First-principles data

| Formula | Symmetry | System | Method | Remark | Result |
|---|---|---|---|---|---|
| Li3TaSe2Te2 | Cc | - | PBEsol | - | volume per atom 32.3 Å3/atom |
| high-temperature clinoenstatite (magnesium metasilicate) | - | -3% biaxial strain in the (001) plane | r2SCAN | - | largest Mg–ligand distance in the first coordination shell 2.285 Å; strain along the (001) plane normal 2.337 % |
| NbAs | I41md | on the lattice of NbP | PBE | - | average nearest-neighbor distance 2.544 Å; average As-site bond length (6 nearest neighbors) 2.544 Å |
| K2TiCl4Br2 | Imm2 | - | PBEsol | doubtful | electron effective mass 1.88 m_0 |
| ordered W0.125Mo0.875N | P-6m2 | - | vdW-DF | - | electronic DOS in a window of about ±0.4 eV centered on the Fermi energy 0.411 states/eV per atom |
| Ge3SSe2 | I4/mmm | - | PBEsol | - | volume per atom 20.7 Å3/atom |
| Mg5ZnO6 | P31m | +3% biaxial strain in the (10-10) plane, other dimensions held | r2SCAN | - | calculated min. direct gap 3.421 eV |
| cubic barium metatitanate | Pm-3m | -4.5% biaxial strain in the (110) plane, other dimensions held | PBEsol | - | hole conductivity effective mass (directional harmonic mean) 0.550 m_0; E_strained − E_unstrained 80.97 meV atom⁻¹; avg. in-plane stress (+ = tension) -25.41 GPa |